rev-vdW-DF2 gives GaGeS3 (P-31m) (remark: without LO-TO splitting) a highest zone-center phonon frequency of 378 cm-1.

PET-OMat-S (machine-learned potential) predicts that trigonal Y$_2$Pt$_4$InGa (#164) (remark: without LO-TO splitting) has a highest zone-center phonon frequency of 182 cm-1.